Calculated properties

| formula | space group | theory | volume [Å^3/atom] |
|---|---|---|---|
| ZnBa2 | No. 139 | vdW-DF-cx | 40 |